Calculations on TiF4(OH2)(g) dissociating to TiF4(g) and H2O(g) with r2SCAN-D4//ωB97X-D3(BJ) (remark: not checked against measurements) yield a bond dissociation energy at 0 K of 0.50 eV.
Calculations on the dissociation of gaseous NbF into Nb and F atoms with B2GP-PLYP-D3(BJ)//ωB97X-D3(BJ) (remark: not checked against measurements) yield a bond dissociation energy at 0 K of 5.89 eV.
With ωB97M-V//ωB97X-D3(BJ), we obtain for the gas-phase dissociation Ni(vtms)(CO)2 → Ni(vtms)(CO) + CO (vtms: vinyltrimethylsilane) (remark: not checked against measurements) a bond dissociation energy at 0 K of 1.45 eV.
Calculations on the gas-phase dissociation Y(NH2)2 → Y(NH2) + NH2 with PBE0-D3(BJ)//ωB97X-D3(BJ) (remark: not checked against measurements) yield a bond dissociation energy at 0 K of 3.76 eV.